Ti3NiSi4 (Pm) | r2SCAN meta-GGA | density of states at the Fermi level: 0.443 states/eV per atom
orthorhombic WCu (Cmme, no. 67), in the WAg lattice | DFT-LDA | density of states at the Fermi level: 0.496 states/eV per atom | mean Fermi velocity: 4.884 10⁵ m/s
Ta5Nb (P2/m) | revPBE | density of states at the Fermi level: 1.233 states/eV per atom
cubic NbCo2 (Fd-3m, no. 227) | DFT (PBEsol) | density of states at the Fermi level: 1.488 states/eV per atom